Computed values

According to DFT (LDA), ordered WSi0.75Ge0.25 (space group C2/m, #12) (remark: doubtful: it includes the strain energy of another functional's geometry) has a formation energy per atom of 0.05 eV per atom.